DFT results

With PBEsol on HSE06 geometries, we obtain for interstitial H next to Al-site Ge in 2H-AlN (charge -1, spin 1/2, about Cs symmetry, nucleus: Al with 4 N at 1.85 to 1.90 Å, 3.18 Å from the atom with the most spin) (remark: this charge is never the stable one) an aluminum-27 nuclear quadrupole coupling eQV_zz/h of -3.74 MHz and a Voronoi spin population of the atom of 0.001 electrons.